First-principles data

compound  symmetry  system  functional  substitution energy [eV]
CdHgZnS₃  P3m1  In dopant on a Zn site (InZn), under +2% of biaxial strain in the (0001) plane (on the ordered crystal's own axes), 1 in 4  PBE  0.6